First-principles data

CaSe in R-3m by the study of doping limits (r²SCAN, against HSE06's band edges) → p-type doping limit above the valence-band top -0.64 eV, n-type doping limit below the conduction-band bottom -0.66 eV, higher doping limit -0.64 eV
BaZn3S4 in P3121 by the study of doping limits (r²SCAN+rVV10, against HSE06's band edges) → p-type doping limit above the valence-band top 0.13 eV, n-type doping limit below the conduction-band bottom 0.38 eV
Cu2GaAlTe4 in I-4 by the study of doping limits (r²SCAN, against HSE06's band edges) → p-type doping limit above the valence-band top -0.32 eV, n-type doping limit below the conduction-band bottom 0.76 eV
NaAgAu2Hf2O6 in C2/m by the study of doping limits (r²SCAN, against HSE06's band edges) → p-type doping limit above the valence-band top -0.21 eV, n-type doping limit below the conduction-band bottom 1.77 eV
LiMg2InTe4 in I-4 by the study of doping limits (r²SCAN, against HSE06's band edges) → p-type doping limit above the valence-band top 0.88 eV, n-type doping limit below the conduction-band bottom 0.49 eV, lower doping limit 0.49 eV
ZrSn2O6 in P42/mnm by the study of doping limits (r²SCAN, against HSE06's band edges) → p-type doping limit above the valence-band top 0.68 eV, n-type doping limit below the conduction-band bottom 0.00 eV
Cd5Zn7Se8S4 in P1 by the study of doping limits (r²SCAN, against HSE06's band edges) → p-type doping limit above the valence-band top -0.36 eV, n-type doping limit below the conduction-band bottom -0.40 eV, higher doping limit -0.36 eV
AsP3 in Pm by the study of doping limits (r²SCAN+rVV10, against HSE06's band edges) → p-type doping limit above the valence-band top -0.41 eV, n-type doping limit below the conduction-band bottom -1.37 eV